Calculated properties

| crystal | symmetry | system | functional | remark | substitution energy [eV] |
|---|---|---|---|---|---|
| rhombohedral BiFeO3 | R3c | Ta substituting for Fe, 1 in 6 | DFT (r2SCAN) | - | -3.10 |
| Ti₅Ge₃ | P3̄1m, trigonal | Sn_Ge center, 1 of 18 replaced | DFT-PBEsol | - | 1.18 |
| 8H-ZnS | P63mc | I substituting for S (site 1 of 4), 1 in 32 | DFT-PBEsol | - | 2.49 |
| tungsten monoboride | C2/c, monoclinic | Cl_B center, 1 of 14 replaced | PET-MAD-S 1.6 (machine-learned potential) | - | 6.73 |
| V₂NiSe₆ | C2/m, monoclinic | Sn_V center, 1 of 6 replaced | r2SCAN+D3(BJ) | - | 2.91 |
| AgPd₃Ti₂ | P4mm, tetragonal | Zn_Ag center, 1 of 4 replaced | TM | doubtful: it includes the strain energy of another functional's geometry | -0.65 |
| titanium disilicide | P3₂12, trigonal | Sn_Ti center, 1 of 9 replaced | DFT (r2SCAN) | - | 4.39 |
| Y₃LaCa₄Te₈ | R3̄m, rhombohedral | S_Te center (next to 3 Ca, 1 La and 2 Y), 1 of 16 replaced | PET-OMat-S (machine-learned potential) | - | -0.82 |
| Cu₃Na₂KP₂ | R3̄m, rhombohedral | Pd_Cu center, 1 of 12 replaced | DFT (r2SCAN) | - | -0.11 |
| InCuPdRh | F4̄3m, cubic | Ag_Rh center, 1 of 8 replaced | hybrid DFT (HSE06) | doubtful | 0.84 |
| AlZn₂AgO₄ | I4̄2m, tetragonal | Ge_Al center, 1 of 4 replaced | DFT (LDA) | doubtful: it includes the strain energy of another functional's geometry | 3.52 |
| CuAu-type IrNb | - | Li_Ir center, 1 of 16 replaced | DFT-PBEsol | - | 1.73 |